compound; symmetry; case; theory; result
AlCo2Ir; Immm; -1% uniaxial deformation along [100]; GGA-PBEsol; "maximum first-shell bond length around aluminum 2.489 angstrom; average lateral strain 0.344 %"
Al2Ba3Si2; Immm; biaxially strained by -0.5% in the (001) plane; r²SCAN; "maximum first-shell bond length around aluminum 2.609 angstrom; strain perpendicular to the (001) plane 0.332 %"
In3Al2P3As2; Cm; +1.5% biaxial strain in the (001) plane; GGA-PBEsol; "maximum first-shell bond length around aluminum 2.474 angstrom; strain perpendicular to the (001) plane -1.340 %"
Au2GaAl3; Pmmm; at 9 GPa; GGA-PBE; "maximum first-shell bond length around aluminum 2.716 angstrom; (V − V_0)/V_0 -8.820 %"